First-principles data

Calculations on oxidation of the Si-H bond of SiH2(GeH3)-H (SiGe cluster model) by H2O2(aq) with HF(aq) (stepwise oxidation by 1 molar preassociated etchant with 3 added explicit waters) with PBE0-D3(BJ)/SMD//B3LYP-D4 (remark: this method missed its lab check) yield a Gibbs energy of the reactant complex relative to the separated reactants (25 °C) of 24.4 kJ/mol, a Gibbs energy of the first transition state relative to the separated reactants (Si-O forms and 4 H transfers, 25 °C) of 108.7 kJ/mol, a Gibbs energy of the intermediate relative to the separated reactants (adduct, 25 °C) of 101.2 kJ/mol, a Gibbs energy of the second transition state relative to the separated reactants (H-O forms, Si-H breaks and O-O breaks, 25 °C) of 125.4 kJ/mol and a Gibbs energy of the product complex relative to the separated reactants (25 °C) of -396.5 kJ/mol. With PBE0-D3(BJ)/SMD//B3LYP-D4, we obtain for hydrolysis of Si(GeH3)2(OH)–GeH3 (a cluster mimicking SiGe) at the Si–Ge bond promoted by H3PO4(aq) (explicit solvation by 3 extra waters, 1 molar etchant, direct channel, not via an adduct) (remark: this method missed its lab check) a Gibbs energy of the reactant complex relative to the separated reactants (25 °C) of 1.9 kJ/mol, a Gibbs energy of the first transition state relative to the separated reactants (Si-O forms, Si-Ge breaks and H transfer, 25 °C) of 96.4 kJ/mol, a Gibbs energy of the intermediate relative to the separated reactants (with the bond broken and a new group on the center, 25 °C) of 79.3 kJ/mol, a Gibbs energy of the second transition state relative to the separated reactants (2 H transfers, 25 °C) of 75.6 kJ/mol and a Gibbs energy of the product complex relative to the separated reactants (25 °C) of -38.4 kJ/mol. Calculations on the aqueous cleavage of the Ge-O bond of Ge(OH)3-OGe(OH)3 (a cluster model of GeO2) by acid hydrolysis with H3O⁺ (2 further explicit waters, etchant at 1 mol/L, associative path) with PBE0-D3(BJ)/SMD//B3LYP-D4 (remark: this method missed its lab check; probably too high, as the hydronium must stay beside the bond) yield a Gibbs energy of the reactant complex relative to the separated reactants (25 °C) of 8.8 kJ/mol, a Gibbs energy of the first transition state relative to the separated reactants (Ge-O forms, 25 °C) of 37.4 kJ/mol, a Gibbs energy of the first intermediate relative to the separated reactants (adduct, 25 °C) of 35.1 kJ/mol, a Gibbs energy of the second intermediate relative to the separated reactants (adduct, 25 °C) of 45.1 kJ/mol and a Gibbs energy of the product complex relative to the separated reactants (25 °C) of 15.8 kJ/mol. Calculations on Ge–Si bond cleavage in Ge(SiH3)(OH)F-SiH3 (a cluster model of SiGe) by HF in aqueous solution (3 additional explicit water molecules, 1 M etchant, associative mechanism) with PBE0-D3(BJ)/SMD//B3LYP-D4 (remark: this method missed its lab check) yield a Gibbs energy of the reactant complex relative to the separated reactants (25 °C) of 16.6 kJ/mol, a Gibbs energy of the first intermediate relative to the separated reactants (adduct, 25 °C) of 28.5 kJ/mol, a Gibbs energy of the second transition state relative to the separated reactants (Ge-Si breaks, 25 °C) of 155.3 kJ/mol, a Gibbs energy of the second intermediate relative to the separated reactants (with the bond broken and a new group on the center, 25 °C) of 144.2 kJ/mol, a Gibbs energy of the third transition state relative to the separated reactants (2 H transfers, 25 °C) of 148.3 kJ/mol and a Gibbs energy of the product complex relative to the separated reactants (25 °C) of 0.3 kJ/mol. With LC-ωPBE-D3(BJ)/SMD//B3LYP-D4, we obtain for HF2⁻-mediated Sn–O bond scission in the SnO2 model cluster Sn(OH)3-OSn(OH)3 in water (microsolvated by 2 extra waters, 1 mol/L etchant, metal binds the entering ligand first) (remark: this method missed its lab check; includes the metal's uptake of water; the metal may hold too few waters; forms with a further bridge, which can be much lower, were left out) a Gibbs energy of the reactant complex relative to the separated reactants (25 °C) of -42.8 kJ/mol, a Gibbs energy of the first transition state relative to the separated reactants (Sn-F forms and H transfer, 25 °C) of -29.5 kJ/mol, a Gibbs energy of the first intermediate relative to the separated reactants (with the bond whole and a new group other than water on the metal, 25 °C) of -91.8 kJ/mol, a Gibbs energy of the second transition state relative to the separated reactants (Sn-F forms, 25 °C) of -78.0 kJ/mol, a Gibbs energy of the second intermediate relative to the separated reactants (with the bond whole and a new group other than water on the metal, 25 °C) of -140.5 kJ/mol and a Gibbs energy of the third transition state relative to the separated reactants (Sn-O breaks, 25 °C) of -84.5 kJ/mol. With r2SCAN-D4/SMD//B3LYP-D4, we obtain for Ti–O bond cleavage in Ti(OH)3-OTi(OH)3 (a cluster model of TiO2) by H3PO4 in aqueous solution (no extra explicit waters, [etchant] = 1 mol/L, route where the incoming group first coordinates the metal) (remark: this method missed its lab check; includes the metal's uptake of water; the metal may hold too few waters; forms with a further bridge, which can be much lower, were left out) a Gibbs energy of the reactant complex relative to the separated reactants (25 °C) of -22.0 kJ/mol, a Gibbs energy of the first transition state relative to the separated reactants (Ti-O forms, 25 °C) of -14.9 kJ/mol, a Gibbs energy of the first intermediate relative to the separated reactants (with the bond whole and a new group other than water on the metal, 25 °C) of -40.1 kJ/mol, a Gibbs energy of the second transition state relative to the separated reactants (Ti-O forms, 25 °C) of -28.8 kJ/mol, a Gibbs energy of the second intermediate relative to the separated reactants (with the bond whole and a new group other than water on the metal, 25 °C) of -46.1 kJ/mol and a Gibbs energy of the third transition state relative to the separated reactants (Ti-O breaks, 25 °C) of 11.6 kJ/mol. Calculations on OH⁻-mediated Al–N bond scission in the AlN model cluster AlCl2(H2O)-NH2 in water (hydrolytic pathway, 1 M etchant, 3 added explicit waters) with LC-ωPBE-D3(BJ)/SMD//B3LYP-D4 (remark: this method missed its lab check; includes the metal's uptake of water; the metal may hold too few waters) yield a Gibbs energy of the reactant complex relative to the separated reactants (25 °C) of -49.3 kJ/mol, a Gibbs energy of the transition state relative to the separated reactants (Al-N breaks, 25 °C) of -16.8 kJ/mol and a Gibbs energy of the product complex relative to the separated reactants (25 °C) of -49.0 kJ/mol. With ωB97M-V/C-PCM//B3LYP-D4, we obtain for the aqueous cleavage of the Sc-N bond of ScCl2(H2O)-NHSc(OH)2(H2O) (a cluster model of ScN) by OH⁻ (3 further explicit waters, etchant at 1 mol/L, hydrolysis) (remark: this method missed its lab check; includes the metal's uptake of water; the metal may hold too few waters; forms with a further bridge, which can be much lower, were left out) a Gibbs energy of the reactant complex relative to the separated reactants (25 °C) of -173.4 kJ/mol, a Gibbs energy of the transition state relative to the separated reactants (Sc-N breaks and H transfer, 25 °C) of -110.1 kJ/mol and a Gibbs energy of the product complex relative to the separated reactants (25 °C) of -231.5 kJ/mol. Calculations on Si-Ge bond oxidation in an aqueous medium with H2O2 as the oxidizing agent (SiGe represented by a Si(OH)2F-GeH3 cluster) (3 additional explicit water molecules, 1 M etchant, stepwise oxidation) with ωB97M-V/C-PCM//B3LYP-D4 (remark: this method missed its lab check) yield a Gibbs energy of the reactant complex relative to the separated reactants (25 °C) of 22.5 kJ/mol, a Gibbs energy of the intermediate relative to the separated reactants (adduct, 25 °C) of 58.2 kJ/mol, a Gibbs energy of the second transition state relative to the separated reactants (Ge-O forms, Si-Ge breaks, O-O breaks and H transfer, 25 °C) of 88.6 kJ/mol and a Gibbs energy of the product complex relative to the separated reactants (25 °C) of -458.1 kJ/mol. With LC-ωPBE-D3(BJ)/SMD//B3LYP-D4, we obtain for the aqueous cleavage of the Si-Ge bond of Si(GeH3)(OH)2-GeH3 (a cluster model of SiGe) by HF2⁻ (6 further explicit waters, etchant at 1 mol/L, associative path) (remark: this method missed its lab check) a Gibbs energy of the reactant complex relative to the separated reactants (25 °C) of 17.3 kJ/mol, a Gibbs energy of the first transition state relative to the separated reactants (Si-F forms, 25 °C) of 49.2 kJ/mol, a Gibbs energy of the first intermediate relative to the separated reactants (adduct, 25 °C) of 38.3 kJ/mol, a Gibbs energy of the second transition state relative to the separated reactants (Si-Ge breaks, 25 °C) of 57.1 kJ/mol, a Gibbs energy of the second intermediate relative to the separated reactants (with the bond broken and a new group on the center, 25 °C) of 33.6 kJ/mol and a Gibbs energy of the third transition state relative to the separated reactants (H transfer, 25 °C) of 36.5 kJ/mol. With LC-ωPBE-D3(BJ)/SMD//B3LYP-D4, we obtain for low-k OSG hydrolysis in water with H3PO4 assisting (cluster Si(CH3)2(OH)-OH, Si-O bond broken) (explicit solvation by 3 extra waters, 1 molar etchant, direct channel, not via an adduct) (remark: this method missed its lab check) a Gibbs energy of the reactant complex relative to the separated reactants (25 °C) of 9.4 kJ/mol, a Gibbs energy of the transition state relative to the separated reactants (Si-O forms, Si-O breaks and H transfer, 25 °C) of 86.8 kJ/mol and a Gibbs energy of the product complex relative to the separated reactants (25 °C) of 16.9 kJ/mol. With ωB97M-V/C-PCM//B3LYP-D4, we obtain for the aqueous cleavage of the Si-O bond of Si(OH)-O at a corner of the cube Si8O12, whose other corners bear H (a cluster model of SiO2) by F⁻ (3 additional explicit water molecules, 1 M etchant, associative mechanism) (remark: this method missed its lab check) a Gibbs energy of the reactant complex relative to the separated reactants (25 °C) of 18.2 kJ/mol, a Gibbs energy of the first transition state relative to the separated reactants (Si-F forms, 25 °C) of 43.9 kJ/mol and a Gibbs energy of the intermediate relative to the separated reactants (adduct, 25 °C) of 20.2 kJ/mol.